Simulation summary

## Ba₃Pd₂Ag in R3̄c, rhombohedral
r2SCAN results
average atomic basin volume of barium from Bader analysis: 31.8 Å³
average atomic basin volume of palladium from Bader analysis: 34.1 Å³
average atomic basin volume of silver from Bader analysis: 33.5 Å³

## Fe₅B₃ in I4/mcm, tetragonal
r2SCAN results
logarithmic derivative of the magnetic moment with respect to volume: 0.95
incompressibility K: 228 GPa